Formula, Symmetry, Method, Remark, Result
orthorhombic FrAgPuS₃, #63, r2SCAN+rVV10, -, energy above the convex hull 0.0 meV per atom; crystallographic density Dx 6.70 g/cm^3; energy of formation including the spin-orbit interaction -1.426 eV atom⁻¹
cubic Dy₃Ni₆Al₂, #229, DFT (r2SCAN), -, unsigned quadrupole coupling constant (QCC) of Al 7.22 MHz; highest Al NQR frequency 2.17 MHz
tetragonal CaMn₂F₆, #136, r2SCAN+U, -, total magnetic moment per atom 0.0 μ_B/atom
monoclinic ZrTiPd₂Sn₂, #6, DFT (r2SCAN), -, distance between the nearest palladium and tin atoms 2.65 angstrom; distance between the nearest titanium and palladium atoms 2.66 angstrom; distance between the nearest zirconium and palladium atoms 2.72 angstrom
Ca4AuInPb2, R-3m, DFT (r2SCAN), -, distance between the nearest calcium and gold atoms 3.14 angstrom; distance between the nearest calcium and lead atoms 3.23 angstrom; distance between the nearest calcium and indium atoms 3.37 angstrom
orthorhombic LiHoZrS₄, #74, DFT (r2SCAN), 4f levels left out, energy above the convex hull 0.0 meV per atom; crystallographic density Dx 4.03 g/cm^3
RbKIn2I4, P2/m, r2SCAN+rVV10, -, "hole effective mass at 2° from the a axis 2.6 m_e; b-axis hole mass mh,b 2.8 m_e; hole effective mass mh* at 2° from the (001) normal 4.1 m_e"
monoclinic Sr₃Al₂Ge₄, #12, DFT (r2SCAN), -, interband ε2 at 0.5 eV 39; interband ε2 at 0.75 eV 23; interband ε2 at 1 eV 25; interband ε2 at 1.25 eV 17; interband ε2 at 1.5 eV 12; interband ε2 at 2 eV 11